Calculated properties

Within HSE06, an interstitial Tc atom (Tc<sub>i</sub>) in Si (charge -1, spin 1, about Td symmetry, nucleus: Tc with 10 Si at 2.44 to 2.72 Å, part of the defect and with the most spin) (remark: sensitive to the k-mesh) is found to have a net spin within the atom's Voronoi cell of 0.971 electrons, a N<sub>s</sub>↑ − N<sub>s</sub>↓ in the atom's PAW sphere of 0.004 electrons, a local p-channel spin population (PAW-sphere projection) of 0.002 electrons and a d contribution to the site's PAW-sphere spin magnetisation of 0.864 electrons.
Within PBEsol on HSE06 geometries, F substituting for O (F<sub>O</sub>) in HfO<sub>2</sub> (space group No. 29) (charge 0, spin 1/2, on the O site with 3 Hf at a mean 2.10 Å, about C1 symmetry, nucleus: Hf with 7 O at 2.07 to 2.19 Å, 3.3 Å from the atom with the most spin) (remark: this charge is never the stable one; the electron may be partly the host's own) is found to have a net spin within the atom's Voronoi cell of 0.082 electrons.
Cr substituting for Si (Cr<sub>Si</sub>) in 4H-CSi (4H polytype, charge -1, spin 3/2, on the quasi-cubic site of Si, about Cs symmetry, nucleus: Si with 4 C at 1.86 to 1.90 Å, 3.05 Å from the atom with the most spin, mean of 2 alike) was studied in DD-PBE0 on HSE06 geometries, where its net spin within the atom's Voronoi cell equals 0.006 electrons.
A defect pair of N substituting for O and Si substituting for In (N<sub>O</sub>–Si<sub>In</sub>) in bixbyite In<sub>2</sub>O<sub>3</sub> (charge +1, spin 1/2, on the In site with 6 O at a mean 2.19 Å, about C1 symmetry, nucleus: Si with 4 O at 1.68 to 1.69 Å, part of the defect, 2.82 Å from the atom with the most spin) was studied in HSE06 (remark: this charge is never the stable one), where its net spin within the atom's Voronoi cell equals -0.001 electrons, its N<sub>s</sub>↑ − N<sub>s</sub>↓ in the atom's PAW sphere equals -0.001 electrons, its local p-channel spin population (PAW-sphere projection) equals -0.002 electrons and its d contribution to the site's PAW-sphere spin magnetisation equals -0.001 electrons.
Within r2SCAN on HSE06 geometries, a defect pair of B substituting for Si and C substituting for N (B<sub>Si</sub>–C<sub>N</sub>) in β-N<sub>4</sub>Si<sub>3</sub> (charge +1, spin 1/2, on the N site with 3 Si at a mean 1.73 Å, about C1 symmetry, nucleus: Si with 3 N at 1.71 to 1.73 Å and 1 C at 1.88 Å, 1.88 Å from the atom with the most spin) is found to have a net spin within the atom's Voronoi cell of 0.002 electrons.
Within PBEsol on HSE06 geometries, a Si self-interstitial (Si<sub>i</sub>) in zinc-blende GeSi (an ordered alloy, charge +1, spin 1/2, about C1 symmetry, nucleus: Si with 4 Ge at 2.38 to 2.40 Å, 3.47 Å from the atom with the most spin) (remark: this charge is never the stable one; sensitive to the k-mesh) is found to have a net spin within the atom's Voronoi cell of 0.015 electrons.
An interstitial N atom (N<sub>i</sub>) in alpha-quartz O<sub>2</sub>Si (space group No. 154) (charge -2, spin 1/2, about C1 symmetry, nucleus: Si with 4 O at 1.58 to 1.63 Å, 4.13 Å from the atom with the most spin) was studied in PBEsol on HSE06 geometries (remark: this charge is never the stable one), where its net spin within the atom's Voronoi cell equals 0.000 electrons.